Substitutional antimony on the nitrogen site in wurtzite gallium(III) nitride (charge +1, spin 1/2, about C1 symmetry, nucleus: Ga with 4 N at 1.92 to 1.96 Å, 5.01 Å from the atom with the most spin) was studied in r2SCAN on HSE06 geometries (remark: the isotropic part lacks core polarization; in a test radical the isotropic part was over 25% off the all-electron value), where its isotropic ⁶⁹Ga hyperfine coupling a equals 12.6 MHz and its axial ⁶⁹Ga hyperfine coupling b (A∥ = a + 2b) equals 4.34 MHz. Within PBEsol on HSE06 geometries, Mn on Ga's site in β-Ga2O3 (C2/m) (charge 0, spin 2, on the Ga site with 6 O at a mean 2.00 Å, about C1 symmetry, nucleus: Ga with 6 O at 1.90 to 2.13 Å, 3.06 Å from the atom with the most spin) (remark: the isotropic part lacks core polarization) is found to have an isotropic ⁶⁹Ga hyperfine coupling a of 15.6 MHz and an axial ⁶⁹Ga hyperfine coupling b (A∥ = a + 2b) of 0.69 MHz. Within DD-PBE0 on HSE06 geometries, the carbon interstitial in cubic gallium(III) arsenide (charge 0, spin 1, about Cs symmetry, nucleus: Ga with 1 C at 1.97 Å and 3 As at 2.43 to 2.54 Å, 1.97 Å from the atom with the most spin, the higher in isotropic coupling's size of 2 such) (remark: the isotropic part lacks core polarization) is found to have an isotropic ⁶⁹Ga hyperfine coupling a of 93.7 MHz and an axial ⁶⁹Ga hyperfine coupling b (A∥ = a + 2b) of 4.36 MHz. Substitutional aluminum on the gallium site complexed with a zinc antisite on the gallium site in indium gallium zinc oxide (P2/m, monoclinic) (Ga and Zn ordered in rows, charge 0, spin 1/2, about Cs symmetry, nucleus: Ga with 5 O at 1.88 to 2.19 Å, 4.06 Å from the atom with the most spin, mean of 2 alike) was studied in hybrid DFT (HSE06) (remark: the isotropic part lacks core polarization), where its isotropic ⁶⁹Ga hyperfine coupling a equals -4.11 MHz and its axial ⁶⁹Ga hyperfine coupling b (A∥ = a + 2b) equals 0.26 MHz. Within r2SCAN on HSE06 geometries, Ga on Hf's site in HfZrO4 (Pc) (polar orthorhombic phase, Hf and Zr in alternate (001) planes, charge -2, spin 1/2, about C1 symmetry, nucleus: Ga with 3 O at 1.96 to 2.12 Å, part of the defect and with the most spin) (remark: this charge is never the stable one; the isotropic part lacks core polarization; in a test radical the isotropic part was over 25% off the all-electron value) is found to have an isotropic ⁶⁹Ga hyperfine coupling a of 7417 MHz and an axial ⁶⁹Ga hyperfine coupling b (A∥ = a + 2b) of 39.7 MHz.